Calculated properties

CsRaAs [F4̄3m, #216]
functional: DFT-r2SCAN
density ρ: 5.13 g cm⁻³
signed distance to the hull of all other phases (positive above): 116 meV per atom
E_coh: 2.45 eV per atom

Bi₂Te₃ [C2/m, #12]
functional: r2SCAN+rVV10
density ρ: 7.67 g cm⁻³
signed distance to the hull of all other phases (positive above): 66 meV per atom
E_coh: 2.72 eV per atom
measured: Bi2Te3 (R-3m): cohesive energy = 2.34 eV per atom (heats of formation); Bi2Te3 (tetradymite, R-3m): density = 7.7 g/cm³